Simulation summary

With PBEsol (partly with r²SCAN force constants) + T-matrix and Boltzmann transport, we obtain for a Se dopant on a C site (Se(C)) in 4H-silicon carbide (P63mc, no. 186) (4H, C(h) site, neutral defect, directionally averaged) (remark: the same calculation in r2SCAN missed its lab check; from a small supercell, whose images affect the defect strongly) a lattice thermal conductivity at 300 K for a defect concentration of 1 × 10¹⁷ cm⁻³ of 421 W m⁻¹ K⁻¹, a phonon thermal conductivity at 300 K and a defect density of 1 × 10¹⁸ cm⁻³ of 393 W m⁻¹ K⁻¹, a κph (T = 300 K, n_def = 1 × 10¹⁹ cm⁻³) of 296 W m⁻¹ K⁻¹ and a κph (T = 300 K, N_def = 1 × 10²⁰ cm⁻³) of 154 W m⁻¹ K⁻¹.